r²SCAN predicts that TcSb in P2$_{1}$3 has an E$_{form}$ of 0.1 eV per atom.

r2SCAN+U predicts that Mg$_{3}$MoO$_{6}$ in R-3 has an E$_{form}$ of -2.6 eV per atom.

GGA-PBEsol gives LiIr$_{2}$Ga in Fm-3m an E$_{form}$ of -0.3 eV per atom.

HSE06 predicts that 2H-LiNbSe$_{2}$ has an E$_{form}$ of -1.2 eV per atom.

r²SCAN gives Li$_{6}$SnSi$_{2}$O$_{9}$ in Cmc2$_{1}$ an E$_{form}$ of -2.5 eV per atom.

r2SCAN+rVV10 gives NaGeBr$_{3}$ in R-3 an E$_{form}$ of -1.0 eV per atom.

r²SCAN predicts that YCoC$_{2}$ in Cc has an E$_{form}$ of -0.4 eV per atom.

GGA-PBEsol predicts that PrPd5Zn2 in I4/mmm, tetragonal has an E$_{form}$ of -0.6 eV per atom.

HSE06 gives TlAlF$_{4}$ in I4/mcm an E$_{form}$ of -3.1 eV per atom.

r2SCAN+rVV10 gives BaNiSn$_{3}$ in Pm-3m an E$_{form}$ of -0.2 eV per atom.

r2SCAN+rVV10 gives PbTiO3 in R-3c an E$_{form}$ of -2.6 eV per atom. In experiments on PbTiO3 (macedonite, P4mm), the formation enthalpy is -1198.7 kJ/mol (298.15 K).

r²SCAN gives LiGaSiTe$_{4}$ in I-4 an E$_{form}$ of -0.5 eV per atom.

HSE06 gives Ag$_{2}$GeS$_{3}$ in Cmc2$_{1}$ an E$_{form}$ of -0.3 eV per atom. In experiments on it, the formation enthalpy is -198 kJ/mol (298 K, EMF).

GGA-PBE gives ordered CaMg$_{0.5}$Cd$_{0.5}$ in Fm-3m an E$_{form}$ of -0.2 eV per atom.

HSE06 gives LiCa$_{4}$B$_{3}$N$_{6}$ in Im-3m an E$_{form}$ of -1.2 eV per atom.

r2SCAN+rVV10 gives KInP$_{2}$S$_{6}$ in R3 an E$_{form}$ of -0.7 eV per atom.